Computed values

When ThAgSn2 [I4/mmm] is calculated with r2SCAN, the D_calc is 9.41 g/cm^3, the decomposition energy (negative if stable) is 3 meV/atom, the E_coh is 4.27 eV/atom and the total density of states (TDOS) at E_F is 0.49 per eV per atom.
In the lab, MgTi2O5 (Cmcm) shows a density of 3.58 g/cm³. When MgTi2O5 (magnesium dititanate) [C2/c] is calculated with r²SCAN+U, the D_calc is 3.93 g/cm^3 and the decomposition energy (negative if stable) is 22 meV/atom.